First-principles data

Formula, Case, Method, Remark, ¹¹⁵In quadrupolar coupling constant C_Q [MHz]
low-density amorphous structure of InGaZnO4 at 4.75 grams per cubic centimetre, "In atom (bonded to 5 O; 3.93 Å from the defect) at an O vacancy holding two H (charge 0; as two H on metals; the missing O was bonded to 2 In, 1 Ga and 1 Zn; nearest metals Zn at 2.0 Å, Ga at 2.4 Å, In at 2.5 Å, In at 2.5 Å and Ga at 3.3 Å)", HSE06 on r2SCAN geometries, "such values missed their lab check, which had only other elements; a learned potential made the glass; the sign means little, as η is near 1", 269
amorphous In-Ga oxide (In:Ga = 3:1), "In atom (bonded to 5 O at 2.05 to 2.14 Å), defect-free, quenched sample 1", r2SCAN with semicore states, "such values missed their lab check, which had only other elements; a learned potential made the glass", -69